Calculated properties

Compound; Symmetry; Method; Magnetic moment [μB/atom]
orthorhombic BiVO4; -; r2SCAN; 0.00
cubic ScTaFe2; Fm-3m; r2SCAN; 0.00